Calculated properties

Formula & Case & Functional & Remark & Lowest principal component of the activation elastic dipole tensor, transition state minus the orientation average of the ground state (positive if the crystal expands) [eV] & ΔP2 (ΔP1 ≤ ΔP2 ≤ ΔP3), principal values of the saddle-point elastic dipole minus the orientation-averaged ground-state dipole, positive = expansive [eV] & Largest eigenvalue of ΔPij = Pij(saddle) − ⟨Pij(ground state)⟩ averaged over orientations (positive for lattice expansion) [eV] \\
\hline
zinc-blende gallium(III) phosphide & gallium-vacancy-assisted migration of gallium-site yttrium, path: the lowest for long-range travel, charge -3 & DFT-PBEsol & not checked against measurements & -8.6 & 2.6 & 4.6 \\